r2SCAN meta-GGA predicts that ZnPtRhMn (space group F-43m) has a n(Zn 3d) per atom summed over filled states of 10 and a DOS-weighted average of E − E_F over occupied Zn 3d states of -7.09 eV. r2SCAN meta-GGA gives Zn2Zr3La2 (space group R3m) a n(La 5d) per atom summed over filled states of 2.7, a DOS-weighted average of E − E_F over occupied La 5d states of -1.57 eV, a n(La 4f) per atom summed over filled states of 0.2, a DOS-weighted average of E − E_F over occupied La 4f states of -0.90 eV, a n(Zr 4d) per atom summed over filled states of 3.1 and a DOS-weighted average of E − E_F over occupied Zr 4d states of -1.24 eV.